{"formula": "laurionite (PbOHCl)", "xc": "r²SCAN", "rms displacement of H along the a axis at 298 K [Å]": 0.218, "b-axis RMS displacement of H at 298 K [Å]": 0.307, "root mean square atomic displacement (H, ∥ c, 298 K) [Å]": 0.183, "rms displacement of Cl along the a axis at 298 K [Å]": 0.145, "b-axis RMS displacement of Cl at 298 K [Å]": 0.159, "root mean square atomic displacement (Cl, ∥ c, 298 K) [Å]": 0.159}